Relaxed structures from a DFT study of Rh(CH2CHCHCH2)Cp adsorbed on Rh(111) precovered with 7.6 CO per nm²

They can include metastable forms and reference structures, such as a clean host or a free molecule. Learned potentials proposed many of the starting structures, and made any amorphous part.

A slab (C21H11O12Rh101), relaxed in rev-vdW-DF2 with the first 50 atoms held:
145
Lattice="13.4753 0 0 -6.7377 11.67 0 0 0 27.5" pbc="T T F"
Rh 0 1.556 6
Rh 2.695 1.556 6
Rh 5.39 1.556 6
Rh 8.085 1.556 6
Rh 10.78 1.556 6
Rh -1.347 3.89 6
Rh 1.348 3.89 6
Rh 4.043 3.89 6
Rh 6.738 3.89 6
Rh 9.433 3.89 6
Rh -2.695 6.224 6
Rh 0 6.224 6
Rh 2.695 6.224 6
Rh 5.39 6.224 6
Rh 8.085 6.224 6
Rh -4.043 8.558 6
Rh -1.347 8.558 6
Rh 1.348 8.558 6
Rh 4.043 8.558 6
Rh 6.738 8.558 6
Rh -5.39 10.892 6
Rh -2.695 10.892 6
Rh 0 10.892 6
Rh 2.695 10.892 6
Rh 5.39 10.892 6
Rh 1.348 0.778 8.2
Rh 4.043 0.778 8.2
Rh 6.738 0.778 8.2
Rh 9.433 0.778 8.2
Rh 12.128 0.778 8.2
Rh 0 3.112 8.2
Rh 2.695 3.112 8.2
Rh 5.39 3.112 8.2
Rh 8.085 3.112 8.2
Rh 10.78 3.112 8.2
Rh -1.347 5.446 8.2
Rh 1.348 5.446 8.2
Rh 4.043 5.446 8.2
Rh 6.738 5.446 8.2
Rh 9.433 5.446 8.2
Rh -2.695 7.78 8.2
Rh 0 7.78 8.2
Rh 2.695 7.78 8.2
Rh 5.39 7.78 8.2
Rh 8.085 7.78 8.2
Rh -4.043 10.114 8.2
Rh -1.347 10.114 8.2
Rh 1.348 10.114 8.2
Rh 4.043 10.114 8.2
Rh 6.738 10.114 8.2
Rh 10.781 0 10.37
Rh 13.464 0.011 10.39
Rh -1.336 2.348 10.385
Rh 1.333 2.343 10.386
Rh 4.044 2.335 10.363
Rh 6.732 2.338 10.361
Rh 9.437 2.334 10.363
Rh -0.006 4.651 10.386
Rh 2.68 4.672 10.391
Rh 5.381 4.666 10.364
Rh 8.071 4.674 10.358
Rh 10.778 4.669 10.352
Rh -1.345 6.999 10.363
Rh 1.348 7.001 10.37
Rh 4.04 7.001 10.377
Rh 6.741 7 10.358
Rh 9.42 7.012 10.357
Rh -5.393 9.345 10.363
Rh -2.701 9.339 10.361
Rh 0.004 9.346 10.377
Rh 2.707 9.329 10.357
Rh 5.389 9.338 10.377
Rh -4.043 11.668 10.363
Rh -1.339 11.665 10.382
Rh 1.341 11.662 10.377
Rh 9.414 3.906 12.509
Rh -2.718 6.235 12.506
Rh 8.129 6.199 12.512
Rh 2.713 1.546 12.578
Rh 8.1 1.565 12.644
Rh 10.751 1.563 12.573
Rh 4.035 3.909 12.555
Rh -0.021 6.245 12.574
Rh -1.347 8.541 12.644
Rh 1.341 8.557 12.635
Rh 4.027 8.567 12.58
Rh -5.411 10.889 12.554
Rh 2.692 10.899 12.636
Rh 5.38 1.548 12.655
Rh 0.003 1.556 12.676
Rh -1.395 3.917 12.681
Rh 1.35 3.887 12.678
Rh 6.754 3.879 12.685
Rh 2.691 6.207 12.67
Rh 5.416 6.235 12.687
Rh -4.025 8.549 12.685
Rh 6.741 8.53 12.687
Rh -2.693 10.903 12.655
Rh -0.001 10.893 12.671
Rh 5.403 10.904 12.67
C 9.494 0.808 14.043
C 5.331 4.653 14.023
C 0.007 7.712 14.042
C 2.701 9.332 14.037
C -5.407 9.395 14.022
C 3.996 0.805 14.06
C 6.812 2.247 14.074
C -2.582 9.313 14.074
C 5.863 7.507 14.194
C 2.811 6.275 14.504
C 5.402 10.765 14.504
C 0.034 10.872 14.522
C 0.781 1.807 14.742
C -0.62 2.105 14.718
C 1.519 3.085 14.743
C -0.8 3.572 14.669
C 0.561 4.149 14.72
Rh 10.537 4.822 14.731
H 1.209 0.887 15.144
H 12.078 1.464 15.126
H 2.53 3.174 15.146
H 0.727 5.143 15.129
O 9.592 0.83 15.227
O 3.897 0.862 15.24
O 5.216 4.562 15.201
O 0.04 7.618 15.226
O 2.755 9.3 15.218
O -5.386 9.542 15.201
O 6.807 2.239 15.258
O -2.577 9.32 15.258
O 5.82 7.532 15.368
H -1.48 3.963 15.512
H 7.764 5.002 15.53
H 9.041 7.16 15.543
O 2.871 6.299 15.654
O 5.41 10.7 15.653
O 0.062 10.857 15.669
C 8.764 5.033 15.968
C 9.492 6.264 15.976
H 8.944 2.888 16.136
H -2.018 7.136 16.168
C 9.423 3.842 16.348
C -2.626 6.255 16.366
H 10.135 3.834 17.177
H -2.283 5.625 17.192

A slab (C21H11O12Rh101), relaxed in rev-vdW-DF2 with the first 50 atoms held:
145
Lattice="13.4753 0 0 -6.7377 11.67 0 0 0 27.5" pbc="T T F"
Rh 0 1.556 6
Rh 2.695 1.556 6
Rh 5.39 1.556 6
Rh 8.085 1.556 6
Rh 10.78 1.556 6
Rh -1.347 3.89 6
Rh 1.348 3.89 6
Rh 4.043 3.89 6
Rh 6.738 3.89 6
Rh 9.433 3.89 6
Rh -2.695 6.224 6
Rh 0 6.224 6
Rh 2.695 6.224 6
Rh 5.39 6.224 6
Rh 8.085 6.224 6
Rh -4.043 8.558 6
Rh -1.347 8.558 6
Rh 1.348 8.558 6
Rh 4.043 8.558 6
Rh 6.738 8.558 6
Rh -5.39 10.892 6
Rh -2.695 10.892 6
Rh 0 10.892 6
Rh 2.695 10.892 6
Rh 5.39 10.892 6
Rh 1.348 0.778 8.2
Rh 4.043 0.778 8.2
Rh 6.738 0.778 8.2
Rh 9.433 0.778 8.2
Rh 12.128 0.778 8.2
Rh 0 3.112 8.2
Rh 2.695 3.112 8.2
Rh 5.39 3.112 8.2
Rh 8.085 3.112 8.2
Rh 10.78 3.112 8.2
Rh -1.347 5.446 8.2
Rh 1.348 5.446 8.2
Rh 4.043 5.446 8.2
Rh 6.738 5.446 8.2
Rh 9.433 5.446 8.2
Rh -2.695 7.78 8.2
Rh 0 7.78 8.2
Rh 2.695 7.78 8.2
Rh 5.39 7.78 8.2
Rh 8.085 7.78 8.2
Rh -4.043 10.114 8.2
Rh -1.347 10.114 8.2
Rh 1.348 10.114 8.2
Rh 4.043 10.114 8.2
Rh 6.738 10.114 8.2
Rh 10.781 0 10.37
Rh 13.464 0.011 10.39
Rh -1.337 2.348 10.386
Rh 1.333 2.343 10.386
Rh 4.044 2.335 10.363
Rh 6.732 2.338 10.361
Rh 9.437 2.333 10.363
Rh -0.006 4.652 10.386
Rh 2.68 4.672 10.391
Rh 5.38 4.666 10.363
Rh 8.071 4.674 10.358
Rh 10.778 4.669 10.352
Rh -1.345 6.999 10.363
Rh 1.348 7.001 10.37
Rh 4.04 7.001 10.377
Rh 6.741 7 10.359
Rh 9.42 7.012 10.357
Rh -5.393 9.346 10.363
Rh -2.701 9.339 10.361
Rh 0.004 9.346 10.377
Rh 2.707 9.329 10.357
Rh 5.389 9.339 10.377
Rh -4.043 11.668 10.363
Rh -1.339 11.665 10.382
Rh 1.341 11.662 10.377
Rh 9.414 3.906 12.509
Rh -2.719 6.235 12.506
Rh 8.129 6.199 12.511
Rh 2.713 1.546 12.578
Rh 8.1 1.565 12.644
Rh 10.751 1.564 12.573
Rh 4.035 3.909 12.555
Rh -0.021 6.246 12.574
Rh -1.347 8.541 12.643
Rh 1.341 8.558 12.635
Rh 4.028 8.567 12.581
Rh -5.411 10.889 12.554
Rh 2.693 10.899 12.636
Rh 5.38 1.549 12.654
Rh 0.004 1.556 12.677
Rh -1.394 3.918 12.681
Rh 1.349 3.887 12.678
Rh 6.754 3.879 12.685
Rh 2.691 6.207 12.67
Rh 5.416 6.235 12.687
Rh -4.025 8.549 12.685
Rh 6.741 8.53 12.687
Rh -2.693 10.904 12.655
Rh -0.001 10.893 12.671
Rh 5.403 10.904 12.67
C 9.494 0.81 14.043
C 5.331 4.654 14.023
C 0.009 7.714 14.042
C 2.702 9.333 14.037
C -5.407 9.396 14.022
C 3.995 0.803 14.06
C 6.811 2.247 14.073
C -2.582 9.311 14.075
C 5.861 7.509 14.194
C 2.81 6.275 14.504
C 5.403 10.766 14.504
C 0.034 10.873 14.522
C 0.782 1.807 14.743
C -0.619 2.104 14.718
C 1.519 3.086 14.744
C -0.801 3.571 14.669
C 0.561 4.149 14.72
Rh 10.539 4.819 14.731
H 1.21 0.887 15.144
H 12.079 1.463 15.127
H 2.53 3.175 15.146
H 0.726 5.143 15.129
O 9.593 0.833 15.227
O 3.896 0.862 15.24
O 5.215 4.563 15.201
O 0.042 7.621 15.225
O 2.756 9.301 15.219
O -5.386 9.542 15.201
O 6.805 2.238 15.257
O -2.577 9.317 15.258
O 5.818 7.533 15.367
H -1.481 3.96 15.513
H 7.764 5.017 15.524
H 9.056 7.166 15.543
O 2.87 6.3 15.654
O 5.41 10.7 15.653
O 0.062 10.857 15.669
C 8.763 5.041 15.964
C 9.499 6.267 15.976
H 8.93 2.894 16.131
H -2.005 7.127 16.173
C 9.415 3.846 16.344
C -2.619 6.249 16.369
H 10.124 3.833 17.175
H -2.281 5.616 17.194

A slab (C21H11O12Rh101), relaxed in rev-vdW-DF2 with the first 50 atoms held:
145
Lattice="13.4753 0 0 -6.7377 11.67 0 0 0 27.5" pbc="T T F"
Rh 0 1.556 6
Rh 2.695 1.556 6
Rh 5.39 1.556 6
Rh 8.085 1.556 6
Rh 10.78 1.556 6
Rh -1.347 3.89 6
Rh 1.348 3.89 6
Rh 4.043 3.89 6
Rh 6.738 3.89 6
Rh 9.433 3.89 6
Rh -2.695 6.224 6
Rh 0 6.224 6
Rh 2.695 6.224 6
Rh 5.39 6.224 6
Rh 8.085 6.224 6
Rh -4.043 8.558 6
Rh -1.347 8.558 6
Rh 1.348 8.558 6
Rh 4.043 8.558 6
Rh 6.738 8.558 6
Rh -5.39 10.892 6
Rh -2.695 10.892 6
Rh 0 10.892 6
Rh 2.695 10.892 6
Rh 5.39 10.892 6
Rh 1.348 0.778 8.2
Rh 4.043 0.778 8.2
Rh 6.738 0.778 8.2
Rh 9.433 0.778 8.2
Rh 12.128 0.778 8.2
Rh 0 3.112 8.2
Rh 2.695 3.112 8.2
Rh 5.39 3.112 8.2
Rh 8.085 3.112 8.2
Rh 10.78 3.112 8.2
Rh -1.347 5.446 8.2
Rh 1.348 5.446 8.2
Rh 4.043 5.446 8.2
Rh 6.738 5.446 8.2
Rh 9.433 5.446 8.2
Rh -2.695 7.78 8.2
Rh 0 7.78 8.2
Rh 2.695 7.78 8.2
Rh 5.39 7.78 8.2
Rh 8.085 7.78 8.2
Rh -4.043 10.114 8.2
Rh -1.347 10.114 8.2
Rh 1.348 10.114 8.2
Rh 4.043 10.114 8.2
Rh 6.738 10.114 8.2
Rh 2.702 -0.001 10.358
Rh 10.785 0.002 10.369
Rh 13.462 0.011 10.384
Rh -1.335 2.348 10.384
Rh 1.334 2.342 10.382
Rh 4.047 2.329 10.358
Rh 6.734 2.335 10.363
Rh 9.438 2.337 10.367
Rh -0.006 4.651 10.384
Rh 2.68 4.674 10.384
Rh 5.386 4.662 10.353
Rh 8.068 4.675 10.37
Rh 10.775 4.672 10.356
Rh -1.347 6.997 10.366
Rh 1.349 6.998 10.369
Rh 4.043 7.002 10.374
Rh 6.744 6.998 10.363
Rh 9.419 7.014 10.369
Rh -5.386 9.343 10.353
Rh -2.698 9.339 10.363
Rh 0.006 9.344 10.376
Rh 2.709 9.329 10.351
Rh 5.391 9.336 10.374
Rh -1.336 11.664 10.382
Rh 1.344 11.662 10.376
Rh 4.03 3.894 12.542
Rh 9.417 3.91 12.518
Rh -2.719 6.229 12.517
Rh -5.4 10.902 12.542
Rh 2.718 1.543 12.576
Rh 8.11 1.558 12.647
Rh 10.76 1.561 12.576
Rh -0.014 6.24 12.576
Rh 8.118 6.206 12.608
Rh -1.335 8.537 12.648
Rh 1.348 8.554 12.628
Rh 4.034 8.564 12.567
Rh 2.699 10.896 12.63
Rh 5.388 1.541 12.658
Rh 0.008 1.553 12.667
Rh -1.386 3.913 12.679
Rh 1.356 3.885 12.667
Rh 6.755 3.856 12.69
Rh 2.71 6.211 12.665
Rh 5.4 6.215 12.662
Rh -4.004 8.562 12.69
Rh 6.751 8.555 12.662
Rh -2.683 10.903 12.656
Rh 0.006 10.89 12.671
Rh 5.409 10.887 12.665
C 9.51 0.792 14.041
C 5.285 4.578 14.006
C 6.675 7.04 14.029
C 0.033 7.71 14.04
C 2.69 9.34 14.026
C -5.365 9.475 14.005
C 4.015 0.794 14.06
C 6.853 2.259 14.084
C -2.571 9.28 14.083
C 2.87 6.306 14.497
C 5.407 10.7 14.497
C 0.035 10.874 14.522
C 0.818 1.789 14.732
C -0.583 2.085 14.71
C 1.556 3.067 14.732
C -0.764 3.554 14.658
C 0.599 4.132 14.71
Rh 10.592 4.781 14.744
H 1.246 0.868 15.13
H 12.117 1.443 15.121
H 2.568 3.156 15.13
H 0.768 5.125 15.121
O 9.61 0.804 15.225
O 3.911 0.854 15.24
O 5.178 4.52 15.186
O 6.739 7.002 15.214
O 0.077 7.618 15.223
O 2.762 9.298 15.206
O -5.369 9.596 15.186
O 6.847 2.246 15.268
O -2.563 9.294 15.267
H -1.434 3.941 15.513
O 2.942 6.343 15.646
O 5.409 10.62 15.646
H 7.865 4.92 15.688
H 9.12 7.088 15.675
O 0.06 10.86 15.669
C 8.883 4.955 16.076
C 9.6 6.192 16.068
H 9.089 2.809 16.198
H -1.912 7.081 16.169
C 9.57 3.765 16.404
C -2.499 6.19 16.386
H 10.324 3.748 17.195
H -2.104 5.551 17.18

A slab (C21H11O12Rh101), relaxed in rev-vdW-DF2 with the first 50 atoms held:
145
Lattice="13.4753 0 0 -6.7377 11.67 0 0 0 27.5" pbc="T T F"
Rh 0 1.556 6
Rh 2.695 1.556 6
Rh 5.39 1.556 6
Rh 8.085 1.556 6
Rh 10.78 1.556 6
Rh -1.347 3.89 6
Rh 1.348 3.89 6
Rh 4.043 3.89 6
Rh 6.738 3.89 6
Rh 9.433 3.89 6
Rh -2.695 6.224 6
Rh 0 6.224 6
Rh 2.695 6.224 6
Rh 5.39 6.224 6
Rh 8.085 6.224 6
Rh -4.043 8.558 6
Rh -1.347 8.558 6
Rh 1.348 8.558 6
Rh 4.043 8.558 6
Rh 6.738 8.558 6
Rh -5.39 10.892 6
Rh -2.695 10.892 6
Rh 0 10.892 6
Rh 2.695 10.892 6
Rh 5.39 10.892 6
Rh 1.348 0.778 8.2
Rh 4.043 0.778 8.2
Rh 6.738 0.778 8.2
Rh 9.433 0.778 8.2
Rh 12.128 0.778 8.2
Rh 0 3.112 8.2
Rh 2.695 3.112 8.2
Rh 5.39 3.112 8.2
Rh 8.085 3.112 8.2
Rh 10.78 3.112 8.2
Rh -1.347 5.446 8.2
Rh 1.348 5.446 8.2
Rh 4.043 5.446 8.2
Rh 6.738 5.446 8.2
Rh 9.433 5.446 8.2
Rh -2.695 7.78 8.2
Rh 0 7.78 8.2
Rh 2.695 7.78 8.2
Rh 5.39 7.78 8.2
Rh 8.085 7.78 8.2
Rh -4.043 10.114 8.2
Rh -1.347 10.114 8.2
Rh 1.348 10.114 8.2
Rh 4.043 10.114 8.2
Rh 6.738 10.114 8.2
Rh 10.781 0 10.37
Rh 13.464 0.011 10.391
Rh -1.337 2.348 10.386
Rh 1.333 2.342 10.385
Rh 4.044 2.335 10.363
Rh 6.732 2.338 10.361
Rh 9.437 2.334 10.363
Rh -2.697 4.67 10.352
Rh -0.007 4.651 10.386
Rh 2.68 4.672 10.39
Rh 5.38 4.666 10.363
Rh 8.07 4.674 10.357
Rh -1.345 6.999 10.363
Rh 1.348 7.001 10.37
Rh 4.04 7.001 10.377
Rh 6.741 7 10.359
Rh 9.421 7.011 10.358
Rh -5.393 9.345 10.363
Rh -2.701 9.339 10.361
Rh 0.004 9.345 10.377
Rh 2.707 9.329 10.357
Rh 5.389 9.339 10.377
Rh -4.043 11.668 10.363
Rh -1.339 11.665 10.382
Rh 1.341 11.662 10.377
Rh 9.411 3.905 12.506
Rh -2.718 6.232 12.509
Rh 8.129 6.199 12.511
Rh 2.713 1.546 12.578
Rh 8.1 1.564 12.644
Rh 10.751 1.563 12.574
Rh 4.035 3.909 12.554
Rh -0.021 6.245 12.573
Rh -1.348 8.541 12.644
Rh 1.34 8.556 12.637
Rh 4.027 8.566 12.581
Rh -5.411 10.889 12.555
Rh 2.692 10.898 12.634
Rh 5.381 1.549 12.656
Rh 0.004 1.556 12.678
Rh -1.395 3.916 12.681
Rh 1.35 3.887 12.676
Rh 6.754 3.879 12.685
Rh 2.691 6.207 12.67
Rh 5.416 6.235 12.687
Rh -4.025 8.549 12.685
Rh 6.741 8.53 12.687
Rh -2.693 10.904 12.654
Rh -0.001 10.892 12.671
Rh 5.403 10.904 12.67
C 9.494 0.802 14.042
C 5.331 4.653 14.022
C 0.003 7.711 14.043
C 2.701 9.332 14.037
C -5.408 9.394 14.023
C 3.997 0.806 14.06
C 6.817 2.249 14.075
C -2.584 9.314 14.073
C 5.859 7.509 14.194
C 2.811 6.277 14.504
C 5.404 10.768 14.504
C 0.033 10.872 14.522
C 0.783 1.81 14.744
C -0.617 2.109 14.72
C 1.522 3.089 14.742
C -0.797 3.577 14.669
C 0.565 4.153 14.717
Rh 10.528 4.798 14.731
H 1.212 0.891 15.146
H 12.081 1.469 15.129
H 2.533 3.178 15.144
H 0.731 5.147 15.126
O 9.592 0.819 15.225
O 3.897 0.863 15.24
O 5.215 4.562 15.201
O 0.032 7.614 15.227
O 2.756 9.301 15.218
O -5.387 9.539 15.201
O 6.814 2.242 15.259
O -2.579 9.325 15.257
O 5.816 7.534 15.367
H -1.474 3.972 15.513
H 8.959 7.095 15.524
H 7.756 4.895 15.551
O 2.871 6.303 15.653
O 5.412 10.703 15.654
O 0.061 10.856 15.669
C 8.757 4.967 15.981
C 9.444 6.221 15.965
H -2.093 7.16 16.125
H 9.009 2.832 16.182
C -2.67 6.262 16.341
C 9.458 3.805 16.375
H 10.176 3.834 17.198
H -2.298 5.657 17.172

A slab (C21H11O12Rh101, net moment 0.7 μB), relaxed in rev-vdW-DF2 with the first 50 atoms held:
145
Lattice="13.4753 0 0 -6.7377 11.67 0 0 0 27.5" pbc="T T F"
Rh 0 1.556 6
Rh 2.695 1.556 6
Rh 5.39 1.556 6
Rh 8.085 1.556 6
Rh 10.78 1.556 6
Rh -1.347 3.89 6
Rh 1.348 3.89 6
Rh 4.043 3.89 6
Rh 6.738 3.89 6
Rh 9.433 3.89 6
Rh -2.695 6.224 6
Rh 0 6.224 6
Rh 2.695 6.224 6
Rh 5.39 6.224 6
Rh 8.085 6.224 6
Rh -4.043 8.558 6
Rh -1.347 8.558 6
Rh 1.348 8.558 6
Rh 4.043 8.558 6
Rh 6.738 8.558 6
Rh -5.39 10.892 6
Rh -2.695 10.892 6
Rh 0 10.892 6
Rh 2.695 10.892 6
Rh 5.39 10.892 6
Rh 1.348 0.778 8.2
Rh 4.043 0.778 8.2
Rh 6.738 0.778 8.2
Rh 9.433 0.778 8.2
Rh 12.128 0.778 8.2
Rh 0 3.112 8.2
Rh 2.695 3.112 8.2
Rh 5.39 3.112 8.2
Rh 8.085 3.112 8.2
Rh 10.78 3.112 8.2
Rh -1.347 5.446 8.2
Rh 1.348 5.446 8.2
Rh 4.043 5.446 8.2
Rh 6.738 5.446 8.2
Rh 9.433 5.446 8.2
Rh -2.695 7.78 8.2
Rh 0 7.78 8.2
Rh 2.695 7.78 8.2
Rh 5.39 7.78 8.2
Rh 8.085 7.78 8.2
Rh -4.043 10.114 8.2
Rh -1.347 10.114 8.2
Rh 1.348 10.114 8.2
Rh 4.043 10.114 8.2
Rh 6.738 10.114 8.2
Rh 5.386 4.669 10.344
Rh 1.342 7.003 10.348
Rh 2.698 0.005 10.362
Rh 10.776 0.01 10.372
Rh 1.341 2.335 10.361
Rh 4.039 2.333 10.362
Rh 6.739 2.337 10.364
Rh 9.42 2.333 10.362
Rh 12.114 2.33 10.387
Rh -0.009 4.661 10.366
Rh 2.694 4.669 10.359
Rh 8.086 4.668 10.372
Rh 10.774 4.672 10.359
Rh -4.043 7.021 10.396
Rh -1.347 7.005 10.364
Rh 4.039 6.999 10.355
Rh 6.735 7.004 10.359
Rh -2.7 9.332 10.362
Rh -0.003 9.333 10.367
Rh 2.697 9.34 10.362
Rh 5.392 9.342 10.355
Rh 8.082 9.334 10.364
Rh -1.346 11.665 10.378
Rh 1.329 11.663 10.383
Rh 6.737 11.668 10.362
Rh 2.719 1.549 12.574
Rh 0.009 1.566 12.649
Rh 8.076 1.559 12.584
Rh -1.329 3.869 12.591
Rh 4.042 3.923 12.585
Rh 6.7 3.882 12.585
Rh 9.452 3.917 12.585
Rh -2.703 6.216 12.65
Rh 2.675 6.227 12.579
Rh 5.389 6.22 12.582
Rh -0.005 6.253 12.592
Rh 1.36 8.541 12.58
Rh -1.355 8.576 12.58
Rh 4.059 8.553 12.588
Rh 6.717 8.555 12.579
Rh -5.408 10.894 12.594
Rh -2.699 10.905 12.592
Rh 2.7 10.903 12.596
Rh 5.389 10.895 12.579
Rh 5.376 1.565 12.661
Rh 10.729 1.56 12.683
Rh 1.339 3.89 12.652
Rh 8.083 6.215 12.663
Rh -4.051 8.62 12.676
Rh 0.003 10.864 12.691
C 3.973 0.832 14.036
C 6.742 2.386 14.008
C 2.73 4.688 13.99
C -1.312 7.01 13.98
C 6.683 6.997 14.004
C 2.744 9.288 13.958
C 6.754 11.63 14.004
C 0.027 3.127 14.058
C 9.408 5.402 14.062
C 10.464 1.602 14.511
C -4.03 8.896 14.503
C -0.118 10.7 14.521
O 2.722 9.301 15.148
O 3.888 0.767 15.215
O 6.848 2.413 15.188
O -0.063 3.166 15.241
O 2.813 4.734 15.176
O 9.415 5.318 15.245
O -1.263 7.102 15.169
O 6.602 7.069 15.185
O 6.727 11.55 15.187
O -4.008 9.024 15.648
O 10.334 1.638 15.656
O -0.194 10.608 15.668
H 1.225 6.645 16.146
H -1.715 4.715 16.273
C 1.268 6.833 17.22
H -0.181 8.425 17.164
C -1.723 4.783 17.355
H 2.378 4.998 17.568
H -2.885 6.666 17.712
C 0.477 7.845 17.808
H -0.535 2.987 17.971
C -2.332 5.825 18.123
C 1.936 5.871 18.05
C -1.097 3.872 18.257
Rh -0.161 5.888 18.522
H 0.773 8.335 18.739
C -2.127 5.537 19.51
C 1.804 5.941 19.457
C -1.319 4.355 19.589
H 1.779 6.899 19.984
H 2.155 5.098 20.053
H -2.482 6.129 20.349
H -0.974 3.881 20.504

A slab (C21H11O12Rh101), relaxed in rev-vdW-DF2 with the first 50 atoms held:
145
Lattice="13.4753 0 0 -6.7377 11.67 0 0 0 27.5" pbc="T T F"
Rh 0 1.556 6
Rh 2.695 1.556 6
Rh 5.39 1.556 6
Rh 8.085 1.556 6
Rh 10.78 1.556 6
Rh -1.347 3.89 6
Rh 1.348 3.89 6
Rh 4.043 3.89 6
Rh 6.738 3.89 6
Rh 9.433 3.89 6
Rh -2.695 6.224 6
Rh 0 6.224 6
Rh 2.695 6.224 6
Rh 5.39 6.224 6
Rh 8.085 6.224 6
Rh -4.043 8.558 6
Rh -1.347 8.558 6
Rh 1.348 8.558 6
Rh 4.043 8.558 6
Rh 6.738 8.558 6
Rh -5.39 10.892 6
Rh -2.695 10.892 6
Rh 0 10.892 6
Rh 2.695 10.892 6
Rh 5.39 10.892 6
Rh 1.348 0.778 8.2
Rh 4.043 0.778 8.2
Rh 6.738 0.778 8.2
Rh 9.433 0.778 8.2
Rh 12.128 0.778 8.2
Rh 0 3.112 8.2
Rh 2.695 3.112 8.2
Rh 5.39 3.112 8.2
Rh 8.085 3.112 8.2
Rh 10.78 3.112 8.2
Rh -1.347 5.446 8.2
Rh 1.348 5.446 8.2
Rh 4.043 5.446 8.2
Rh 6.738 5.446 8.2
Rh 9.433 5.446 8.2
Rh -2.695 7.78 8.2
Rh 0 7.78 8.2
Rh 2.695 7.78 8.2
Rh 5.39 7.78 8.2
Rh 8.085 7.78 8.2
Rh -4.043 10.114 8.2
Rh -1.347 10.114 8.2
Rh 1.348 10.114 8.2
Rh 4.043 10.114 8.2
Rh 6.738 10.114 8.2
Rh 9.423 7.003 10.348
Rh 2.7 0.002 10.362
Rh 5.404 -0.001 10.371
Rh 8.088 0.002 10.37
Rh 13.462 0.006 10.361
Rh 1.335 2.338 10.374
Rh 4.04 2.329 10.36
Rh 6.741 2.334 10.354
Rh 9.434 2.335 10.366
Rh -1.34 2.352 10.378
Rh -2.691 4.663 10.382
Rh 0.003 4.654 10.396
Rh 2.681 4.664 10.384
Rh 5.386 4.667 10.358
Rh 8.093 4.655 10.378
Rh -1.349 7.003 10.383
Rh 1.344 6.996 10.381
Rh 4.036 7.004 10.37
Rh 6.74 6.997 10.368
Rh -5.39 9.342 10.358
Rh -2.699 9.341 10.36
Rh 0.006 9.34 10.366
Rh 2.699 9.335 10.381
Rh 5.388 9.338 10.355
Rh 4.028 11.665 10.35
Rh 10.786 1.561 12.54
Rh -2.744 6.253 12.525
Rh 0.012 1.513 12.623
Rh 2.715 1.546 12.575
Rh 5.386 1.577 12.64
Rh 4.017 3.919 12.554
Rh 6.737 3.894 12.637
Rh -0.049 6.235 12.613
Rh 5.429 6.218 12.645
Rh 8.108 6.182 12.599
Rh -4.05 8.532 12.591
Rh -5.415 10.886 12.551
Rh 0.059 10.9 12.568
Rh 5.353 10.916 12.566
Rh 8.077 1.59 12.668
Rh -1.328 3.913 12.69
Rh 1.334 3.873 12.694
Rh 9.487 3.912 12.704
Rh 2.709 6.213 12.709
Rh 1.362 8.511 12.662
Rh 4.072 8.524 12.694
Rh -1.358 8.575 12.687
Rh 6.744 8.567 12.651
Rh -2.666 10.914 12.665
Rh 2.692 10.888 12.732
C 9.55 2.297 13.998
C 6.746 5.412 14.033
C -5.353 9.382 13.983
C 4.025 0.837 14.053
C 6.598 2.39 14.083
C 3.63 5.102 14.119
C -0.129 7.689 14.061
C 2.694 7.832 14.11
C 4.126 10.866 14.15
C 5.507 8.12 14.152
C -2.121 9.703 14.168
C 1.248 10.868 14.175
C 0.805 1.603 14.696
C -0.591 1.913 14.664
C 1.558 2.864 14.736
C -0.75 3.389 14.673
C 0.624 3.947 14.752
Rh -2.58 5.111 14.841
H 1.217 0.665 15.073
H 12.112 1.253 15.054
H 2.566 2.926 15.136
O 3.922 0.904 15.231
O 9.651 2.113 15.172
H 0.84 4.925 15.183
O 6.702 5.469 15.216
O -0.041 7.681 15.242
O -5.263 9.469 15.166
O 6.638 2.382 15.263
O 3.706 5.042 15.294
O 2.683 7.874 15.288
O 5.511 8.06 15.322
O -2.17 9.712 15.342
O 1.144 10.862 15.341
O 4.238 10.899 15.32
H -1.461 3.688 15.504
H 8.711 6.785 15.685
H 8.416 4.271 15.882
C 9.491 6.145 16.097
H -2.451 7.705 16.068
C 9.321 4.744 16.252
C -2.679 6.673 16.335
C -1.658 5.78 16.725
H -0.627 6.128 16.699
H 9.806 4.199 17.065
H -1.864 4.954 17.41
